Simulation summary

When polar orthorhombic (Pca21) HfO2 with Si on 9.38% of the cation sites (stress-free, one quasi-random Hf29Si3O64 cell) is calculated with r2SCAN+rVV10 (remark: the polar phase is strongly distorted; the cell is held, and may deform if free), the effective polar phonon frequency is 258 cm⁻¹.
We ran r2SCAN+rVV10 on (Zn, Mo)-codoped w-AlN with Zn on 12.5% and Mo on 4.17% of cation sites (0 GPa, Al$_{40}$Zn$_6$Mo$_2$N$_{48}$ quasirandom supercell, single configuration) (remark: the gap is narrow, which makes responses unsure) and found that its effective polar optical phonon frequency in the plane normal to c is 614 cm⁻¹ and its ω$_{eff}$,∥ of the polar phonons (∥ c) is 545 cm⁻¹.